Simulation summary

Q: What does the static χ⁽²⁾, static, by perturbation theory give for BH2NO (space group P21/c, monoclinic)?
A: The largest zero-frequency second-harmonic coefficient d for co-polarized fields is 0.00 pm/V and the powder-averaged static SHG coefficient is 0.00 pm/V.